DFT results

[PBE0@PBE] ordered AlP0.5As0.5(11-20) (R3m, #160), 7.9 Å thick: electron affinity (EA) = 3.79 eV
[PBEsol] Hf3GeO8 (C2/m): density = 8.799 g/cc, average nearest-neighbour interatomic distance = 1.973 Å, unit-cell parameter a = 9.362 Å, lattice parameter b = 6.274 Å, c-axis length = 4.730 Å, ∠(a, c) of the conventional cell = 90.21 °